According to r2SCAN+rVV10, one Pd adatom on Si(111):H (one H on each surface Si) (remark: it lies within the top layers, so is no ordinary adatom) has a distance to the nearest Si atom (at its lowest site) of 2.38 Å, a height above the clean surface's outermost atom (at its lowest site) of -1.32 Å and a magnitude of its Hirshfeld spin moment (at its lowest site) of 0.00 μB. At the r2SCAN+rVV10 level, a single Ir adatom on bare CoSi2(111), ending in a Si-Co-Si trilayer shows a distance to the nearest Si atom (at its lowest site) of 2.29 Å, a height above the clean surface's outermost atom (at its lowest site) of 0.68 Å, a Bader charge (at its lowest site) of -1.62 e and a magnitude of its Hirshfeld spin moment (at its lowest site) of 0.00 μB.